* an isolated pair of neutral Si and Ta atoms, lowest electronic state found, spin-unrestricted: scalar-relativistic r2SCAN expectation value of S² (0.6 Å apart) 0.76, expectation value of S² (0.7 Å apart) 0.76, expectation value of S² (0.8 Å apart) 0.76, expectation value of S² (0.9 Å apart) 0.76, expectation value of S² (1 Å apart) 3.76, expectation value of S² (1.1 Å apart) 3.76
* the reaction MoH(EtCp)* → MoH* + (EtCp)* on Mo(110): harmonic transition-state theory on rev-vdW-DF2 (remark: this method missed its lab check on barriers; the saddle has no imaginary mode on a rigid slab) log10 of the forward rate constant in s⁻¹ (200 °C) 7.6, log10 of the forward rate constant in s⁻¹ (300 °C) 8.6, log10 of the forward rate constant in s⁻¹ (400 °C) 9.3, log10 of the backward rate constant in s⁻¹ (300 °C, per site at unit coverages) 10.2